{"formula": "In-Zn-O in the amorphous phase (In:Zn at. ratio 1:3)", "case": "Zn atom (neighbours O at 1.97, 1.97, 2.00 and 2.04 Å; nearest metal Zn at 2.87 Å; 3.69 Å from the defect) at an O vacancy (charge +2; the missing O was bonded to 3 In and 1 Zn; nearest metals In at 2.0 Å, In at 2.2 Å, In at 2.6 Å, Zn at 2.8 Å and Zn at 2.9 Å)", "xc": "DFT (r2SCAN)", "remark": "not checked against measurements; a learned potential made the glass; includes a lasting rearrangement of the glass; without the cell's charged background, about 0.2 eV higher per unit of positive charge; with the core hole its sign may differ", "Zn 1s binding energy shift in the initial-state approximation, relative to the Zn mean in the pristine film [eV]": 0.28, "initial-state Zn 1s core-level binding energy shift relative to the same atom in the defect-free structure [eV]": 0.44}
{"formula": "gaseous Si(CF3)Cl2", "case": "name: dichloro(trifluoromethyl)silicon", "xc": "binary-encounter-Bethe (BEB) theory on Hartree-Fock orbitals with an ωB97M-V threshold", "remark": "not checked against measurements", "total electron-impact ionization cross section Q_ion(70 eV) [Å²]": 11.9, "total electron-impact ionization cross section Q_ion(100 eV) [Å²]": 12.1, "total electron-impact ionization cross section Q_ion(200 eV) [Å²]": 10.2, "total electron-impact ionization cross section Q_ion(500 eV) [Å²]": 6.27, "total electron-impact ionization cross section Q_ion(1000 eV) [Å²]": 3.89}
{"formula": "Li and Zr co-doped wurtzite GaN (12.5% and 25% of cation sites, respectively)", "case": "stress-free, one quasi-random Ga30Zr12Li6N48 cell", "xc": "DFT (LDA)", "remark": "not checked against measurements", "thickness-mode electromechanical coupling coefficient kt² [%]": 20.3}
{"formula": "Ni2LaSi", "sg": "R-3m", "xc": "r2SCAN + spin-orbit coupling + Boltzmann transport", "remark": "the same calculation in r2SCAN missed its lab check", "phonon-limited electron mean free path at 295 K along the a axis, calculated as ρλ divided by the phonon-limited resistivity [nm]": 7.54, "EMFP at 295 K, ∥ c (ρλ product / phonon-limited resistivity) [nm]": 5.52, "current-weighted electron mean free path along the a axis at 295 K [nm]": 8.37, "current-weighted average electronic mean free path in the c direction at 295 K [nm]": 6.36}
{"formula": "hexagonal cadmium monosulfide", "case": "Cr_{i}", "xc": "DD-RSH-CAM", "remark": "a lower state may be missing; a further charge may be stable; this method missed its lab check", "highest thermodynamically stable charge state [e]": 2, "lowest thermodynamically stable charge state [e]": 0.00}
{"formula": "clean Ru(0001)", "case": "C atom (bonded to 3 H and N; one of 2 alike) of intact adsorbed HNMe2, coverage 0.99 per nm²", "xc": "PBEsol ΔSCF on r2SCAN+rVV10 geometries", "remark": "not checked against measurements", "core-level C 1s binding-energy shift (relative to C bonded to 3 H and N in gaseous HNMe2, after adding the adsorbate-free surface's work function) [eV]": -0.80}
{"formula": "bare (100)-oriented silicon surface with asymmetric dimers in a primitive (2×2) pattern", "case": "O atom (in Cl2MoO; bonded to Mo, and to Si of the surface) of reacted MoOCl4 (split into Cl2MoO (on Si) and 2 × Cl (on Si)), coverage 0.85 per nm²", "xc": "HSE06 ΔSCF on r2SCAN+rVV10 geometries", "remark": "its lab check passed, but had no case like this; other products may be lower; less sure, as electrons probably drifted into a level that the hole pulls down", "oxygen 1s ionisation energy referred to the adsorbate-free surface's vacuum level after calibration against a single measured line [eV]": 536.30}
{"formula": "the aqueous cleavage of the Ti-O bond of Ti(OH)3-OTi(OH)3 (a cluster model of TiO2) by OH⁻", "case": "3 further explicit waters, etchant at 1 mol/L, hydrolysis", "xc": "ωB97M-V/SMD//B3LYP-D4", "remark": "this method missed its lab check; the metal has fewer neighbors than in many solids, so may react far more easily than its film; the metal may hold too few waters; ωB97M-V's barriers on metals are below measured ones; forms with a further bridge, which can be much lower, were left out", "in vacuo electronic energy contribution to the free energy of activation at 25 °C [kJ/mol]": 36.5, "contribution of implicit solvation to the free energy of activation at 25 °C [kJ/mol]": 2.1, "contribution of the zero-point energy change to the free energy of activation at 25 °C [kJ/mol]": -4.9, "thermal contribution to the activation enthalpy (excluding zero-point energy) at 25 °C [kJ/mol]": -2.1, "−TΔS contribution to ΔG‡ at 25 °C [kJ/mol]": 4.6}
{"formula": "low-density amorphous InGaZnO4 (4.75 g/cm³)", "case": "O atom (bonded to 1 In and 2 Zn; 2.62 Å from the defect) at interstitial H (charge -1; as a hydroxyl; nearest metals Ga at 2.5 Å, Zn at 2.5 Å, Ga at 2.9 Å, Zn at 2.9 Å and Zn at 3.2 Å)", "xc": "DFT (r2SCAN)", "remark": "such values missed their lab check; a learned potential made the glass; metals trap two of the electrons, and in HSE06 such forms are almost never as stable as charge +1; includes a lasting rearrangement of the glass", "oxygen-17 quadrupolar coupling C_Q [MHz]": -4.16, "EFG asymmetry parameter η": 0.64}
{"formula": "gaseous Ru(MeCp)(NH2)", "case": "name: amido(methylcyclopentadienyl)ruthenium", "xc": "ωB97M-V without VV10//ωB97X-D3(BJ)", "dipole moment [D]": 0.07}
{"formula": "α-quartz SiO2", "sg": "P3221", "case": "B on Si's site next to a vacancy of O, net spin 0 μB at charge +1 and 1 μB at charge 0, in a metastable form at charge +1", "xc": "DFT (r2SCAN)", "mass-weighted structural difference ΔQ = (Σ m_i ΔR_i²)^½ between charge states +1 and 0 [amu^½ Å]": 3.55, "largest atom displacement on changing charge state, +1/0 [Å]": 0.60}
{"formula": "PdHfSi", "sg": "Pnma", "case": "r2SCAN structure, axes b < a < c", "xc": "r2SCAN + spin-orbit coupling", "remark": "its Fermi surface is small, so slight doping could change this greatly", "resistivity–mean free path product for transport along a, constant-λ approximation [×10⁻¹⁶ Ω m²]": 190, "(ρ₀λ)_b, constant mean free path [×10⁻¹⁶ Ω m²]": 131, "(ρ₀λ)_c, constant mean free path [×10⁻¹⁶ Ω m²]": 270, "ρ·λ (constant-MFP model, with ρ taken as 3/Tr σ) [×10⁻¹⁶ Ω m²]": 181}